Calculated properties

formation of the neutral complex [Ge(H2PO4)(OH)(H2O)] from [Ge(H2O)4]²⁺ and HPO4²⁻ with release of 2 H2O in aqueous solution, ligand, in any protonation state: phosphate
functional: ωB97M-V/C-PCM//B3LYP-D4 with no outer waters
remark: the same calculation in ωB97M-V/SMD missed its lab check
log10 of the association constant at 25 °C: 46.6

C3H4N2 binding to [Pb(C3H4N2)(H2O)3]²⁺ in water (giving [Pb(C3H4N2)2(H2O)2]²⁺ + H2O), ligand, in any protonation state: imidazole
functional: ωB97M-V/SMD//B3LYP-D4 with no outer waters
remark: this method missed its lab check; the method's mean absolute error on like measurements is 9.3 log units
log10 of the association constant at 25 °C: 1.1
ΔrG° at 25 °C: -6.1 kJ mol⁻¹

the aqueous equilibrium [Fe(C2H3N3)(H2O)5]²⁺ + C2H3N3 ⇌ [Fe(C2H3N3)2(H2O)4]²⁺ + H2O, ligand, in any protonation state: 1,2,4-triazole
functional: ωB97M-V/SMD//B3LYP-D4 with no outer waters
remark: this method missed its lab check; the method's mean absolute error on like measurements is 9.3 log units
log10 of the association constant at 25 °C: -2.5
ΔrG° at 25 °C: 14.3 kJ mol⁻¹

[Ce(H2PO4)(H2O)8]³⁺(aq) + H2PO4⁻(aq) ⇌ [Ce(H2PO4)2(H2O)7]²⁺(aq) + H2O, ligand, in any protonation state: phosphate
functional: PBE0-D3(BJ)/SMD//B3LYP-D4 with 12 explicit outer waters
remark: the same calculation in ωB97M-V/SMD missed its lab check; the method's mean absolute error on like measurements is 3.3 log units
log10 of the association constant at 25 °C: 7.6

the aqueous equilibrium [Ce(H2O)8]³⁺ + C4H5NO4²⁻ ⇌ [Ce(C4H5NO4)(H2O)6]⁺ + 2 H2O, ligand, in any protonation state: iminodiacetate
functional: r2SCAN-D4/SMD//B3LYP-D4 with no outer waters
remark: the same calculation in ωB97M-V/SMD missed its lab check; the method's mean absolute error on like measurements is 10.1 log units; a structure keeps a stray imaginary mode; Ce's f orbital was held fixed, which can move it by several kJ/mol
log10 of the association constant at 25 °C: 17.3

complex formation equilibrium [Fe(H2O)6]³⁺ + C4H2O4²⁻ ⇄ [Fe(C4H2O4)(H2O)4]⁺ + 2 H2O in aqueous medium, ligand, in any protonation state: maleate
functional: PBE0-D3(BJ)/SMD//B3LYP-D4 with no outer waters
remark: the same calculation in ωB97M-V/SMD missed its lab check; the method's mean absolute error on like measurements is 10.0 log units
log10 of the association constant at 25 °C: 25.6

binding of C6H4O2²⁻ to [Ce(C6H4O2)2(H2O)4]⁻ in water to give [Ce(C6H4O2)2(C6H5O2)(OH)]³⁻ and 3 H2O, ligand, in any protonation state: catecholate
functional: ωB97M-V/C-PCM//B3LYP-D4 with no outer waters
remark: the same calculation in ωB97M-V/SMD missed its lab check
log10 of the association constant at 25 °C: 18.1

reaction [Fe(H2O)6]³⁺ + C7H6N2 ⇌ [Fe(C7H6N2)(H2O)5]³⁺ + H2O in aqueous solution, ligand, in any protonation state: benzimidazole
functional: ωB97M-V/SMD//B3LYP-D4 with no outer waters
remark: this method missed its lab check; the method's mean absolute error on like measurements is 9.3 log units
log10 of the association constant at 25 °C: 4.7
ΔrG° at 25 °C: -26.9 kJ mol⁻¹

the aqueous equilibrium [Co(H2O)6]²⁺ + C6H18N4 ⇌ [Co(C6H18N4)(H2O)2]²⁺ + 4 H2O, ligand, in any protonation state: triethylenetetramine
functional: PBE0-D3(BJ)/SMD//B3LYP-D4 with no outer waters
remark: the same calculation in ωB97M-V/SMD missed its lab check; the method's mean absolute error on like measurements is 10.0 log units
log10 of the association constant at 25 °C: 26.6

displacement of 2 H2O from aqueous [Ir(H2O)6]³⁺ by one C5H7O2⁻ anion to form [Ir(C5H7O2)(H2O)4]²⁺, ligand, in any protonation state: acetylacetonate
functional: ωB97M-V/SMD//B3LYP-D4 with 12 explicit outer waters
remark: this method missed its lab check; the method's mean absolute error on like measurements is 2.5 log units
log10 of the association constant at 25 °C: 14.5
ΔrG° at 25 °C: -83.0 kJ mol⁻¹

aqueous equilibrium [In(H3SiO4)(H2O)5]²⁺ + H3SiO4⁻ ⇌ [In(H3SiO4)2(H2O)5]⁺, ligand, in any protonation state: silicate
functional: ωB97M-V/SMD//B3LYP-D4 with 12 explicit outer waters
remark: this method missed its lab check; the method's mean absolute error on like measurements is 2.5 log units
log10 of the association constant at 25 °C: 5.6
ΔrG° at 25 °C: -31.9 kJ mol⁻¹

the aqueous equilibrium [Fe(H2O)6]³⁺ + C7H5O2⁻ ⇌ [Fe(C7H5O2)(H2O)5]²⁺ + H2O, ligand, in any protonation state: benzoate
functional: ωB97M-V/SMD//B3LYP-D4 with no outer waters
remark: this method missed its lab check; the method's mean absolute error on like measurements is 9.3 log units
log10 of the association constant at 25 °C: 14.4
ΔrG° at 25 °C: -82.0 kJ mol⁻¹